Calculated properties

* fluorite-type PtSn2 (Fm-3m), niobium replacing tin, 1/16 substitution: HSE N(E) within ~0.4 eV of EF 0.305 states/eV per atom